Calculated properties

Compound	Symmetry	Method	Mean atomic volume [Å³ per atom]
orthorhombic As2BGa2P	Imm2, orthorhombic	PBEsol	18.4